Task: estimate the HSEsol result for Pd2USi2 in Fmmm.
Answer: DOS within ~0.4 eV of E_F 0.434 states/eV per atom and largest single-site spin moment (m_max) 1.969 μB
Experiment gives Pd2USi2 (ThCr2Si2 type, I4/mmm) an ordered moment of 2 μB (for U).

Q: What does DFT (r2SCAN) give for an As atom occupying a Te lattice site (As_Te) (site 2 of 2) in Pt2SSe2Te in Pm (1 in 4) (remark: doubtful: it includes the strain energy of another functional's geometry)?
A: The energy of substitution is 0.2 eV.

Task: estimate the DFT (r2SCAN) result for the (110) MnCr2V surface in F-43m (4.0 Å film) (remark: doubtful).
Answer: DOS within ~0.2 eV of E_F 0.718 states/eV per atom, spin polarization near the Fermi level -57.81 % and largest single-site spin moment (m_max) 3.498 μB

Task: estimate the DFT (PBEsol) result for a neutral vacancy on the Cs sublattice (V_Cs) (next to 1 H) in Cs4TeHI in I4mm (35-atom cell) (remark: doubtful).
Answer: net spin magnetization integrated over the cell 0.494 μB and largest single-site spin moment (m_max) 0.116 μB

Task: estimate the DFT (r2SCAN) result for the (11-20) BiHgCsF6 surface in P312 (6.2 Å film).
Answer: surface energy γ 0.2 J m⁻²

Task: estimate the DFT (r2SCAN) result for a neutral In vacancy in IrCuIn4 in Fmmm (24-atom cell, from the pure elements).
Answer: E_f 0.7 eV

Task: estimate the r²SCAN+D3(BJ) result for Sn2ZrS4Se2 in C2/m.
Answer: volume per atom 24 A^3/atom

Q: What does DFT (r2SCAN) give for W substituting for In in AgInSe2 in R-3m (1 in 7)?
A: The lattice parameter along the a axis is 3.971 Å, the unit-cell edge length c is 19.68 Å, the mean dopant-site bond length (CN = 6) is 2.571 Å and the lattice volume change on a per-atom basis is -0.725 %.

Q: What does r²SCAN+D3(BJ)-ATM give for a neutral vacancy on the C sublattice (V_C) (site 3 of 3) in Ti7ZrC4 in Pm (36-atom cell)?
A: The DOS within ~0.4 eV of E_F is 0.688 states/eV per atom.

Q: What does N12 give for the (10-10) surface of In6N3PAs2 in P31m (11.5 Å film)?
A: The electron affinity (EA) is 4.2 eV.

Task: estimate the r²SCAN+rVV10 result for a Cu atom occupying a Hf lattice site (Cu_Hf) (13-fold site) in Hf3Te2 in I4/mmm (1 in 15).
Answer: lattice parameter along the a axis 3.687 Å, unit-cell edge length c 18.18 Å, mean dopant-site bond length (CN = 13) 3.248 Å and lattice volume change on a per-atom basis -0.184 %

Q: What does r²SCAN+D3(BJ)-ATM give for a C atom occupying a P lattice site (C_P) (4-fold site) in AuKRbP in Amm2 (1 in 8)?
A: The net spin magnetization integrated over the cell is 1 μB and the largest single-site spin moment (m_max) is 0.361 μB.

Q: What does DFT (PBEsol) give for a Sb atom occupying a Se lattice site (Sb_Se) in a sheet of VZr2Se6 (1 in 24)?
A: The energy of substitution is 1.7 eV.

Task: estimate the MACE-MPA-0+D3(BJ) (machine-learned potential) result for Sc2S3 (scandium(III) sulfide) in P-3m1.
Answer: volume per atom 21 A^3/atom

Q: What does DFT-LDA give for the (100) MgCaGe surface in Pnma (7.4 Å film) (remark: doubtful: it includes the strain energy of another functional's geometry)?
A: The surface energy γ is 1.1 J m⁻².

Task: estimate the MS-PBEl result for the (001) surface of Ba2GeO4 (barium orthogermanate) in I4/mmm (19.4 Å film).
Answer: calculated lowest direct band-gap energy E_dir 2.389 eV

Task: estimate the DFT (r2SCAN) result for the (001) surface of orthorhombic CsMnO4 in Pnma (11.9 Å film).
Answer: surface energy γ 0.1 J m⁻²

Task: estimate the DFT (r2SCAN) result for a Se atom occupying a N lattice site (Se_N) (site 1 of 7) in NbTi5ZrN7 in Cm (1 in 21).
Answer: DOS within ~0.4 eV of E_F 0.422 states/eV per atom

Task: estimate the DFT (PBEsol) result for a Cd atom occupying an In lattice site (Cd_In) (next to 1 P and 3 Sb) in Al3In2P3Sb2 in R3m (1 in 8) (remark: doubtful: the moment doesn't fit the electron count, so bands are partly filled on this k-mesh).
Answer: calculated highest occupied to lowest unoccupied eigenvalue gap 0.000 eV

Task: estimate the HSE06+D3(BJ) result for Hf2TaS4TeSe in Cm.
Answer: volume per atom 22 A^3/atom

Task: estimate the DFT (r2SCAN) result for Nb2MgS4 in Pnnm.
Answer: formation energy -1.5 eV per atom

Q: What does r²SCANh give for In3Al2PSb4 in Cm?
A: The calculated largest energy gap near the Fermi level is 1.063 eV and the calculated highest occupied to lowest unoccupied eigenvalue gap is 1.063 eV.

Task: estimate the DFT-LDA result for the (001) NbYSi surface in P4/nmm (15.4 Å film).
Answer: work function Φ 1.9 eV

Q: What does PBEsol+SOC give for the (11-20) surface of GdGa2 in P6/mmm (6.3 Å film)?
A: The DOS within ~0.2 eV of E_F is 0.998 states/eV per atom, the largest single-site spin moment (m_max) is 6.806 μB and the maximum absolute site-resolved orbital moment m_orb is 0.129 μB.

Task: estimate the DFT (PBEsol) result for Ni3Rh in I4/mmm.
Answer: DOS within ~0.2 eV of E_F 1.426 states/eV per atom, avg. Fermi velocity v_F 2.387 10⁵ m/s, spin polarization near the Fermi level -36.93 %, Hill shear modulus 110.5 GPa, Young's modulus (Voigt–Reuss–Hill average) 286.9 GPa and single-crystal elastic constant C11 326.4 GPa

Task: estimate the DFT (PBEsol) result for a neutral Mg-on-Al antisite in Mg3Y3Pt2Al in P31m (54-atom cell, from the pure elements).
Answer: E_f 0.8 eV

Q: What does PET-OMAD-S (machine-learned potential) give for Cu3Ca3As2Sb in P-62m?
A: The volume per atom is 19 A^3/atom.

Q: What does DFT (r2SCAN) give for NiIr4Y5 in P4/mmm?
A: The calculated band gap is 0.0 eV.

Task: estimate the r²SCAN+D3(BJ) result for a neutral vacancy on the H sublattice (V_H) in LaOH in R-3m (24-atom cell, from the pure elements).
Answer: E_f 1.4 eV

Task: estimate the DFT (r2SCAN) result for a neutral C interstitial (C_i) in Bi2ZnSr in I4/mmm (32-atom cell).
Answer: maximum host-atom displacement 0.337 Å

Task: estimate the hybrid DFT (HSE06) result for ZnInLaTe3 in P21/m.
Answer: directionally averaged hole effective mass (harmonic mean) 0.463 mₑ, Hill shear modulus 12.51 GPa, Young's modulus (Voigt–Reuss–Hill average) 30.34 GPa, Poisson's ratio ν_H in the Hill approximation 0.212, longitudinal sound velocity v_l (polycrystalline) 2.523 km/s and transverse wave speed c_T in a polycrystalline solid 1.525 km/s

Task: estimate the DFT (PBEsol) result for the (100) surface of Ba3Al2Sn2 in Immm (4.6 Å film).
Answer: DOS within ~0.2 eV of E_F 1.180 states/eV per atom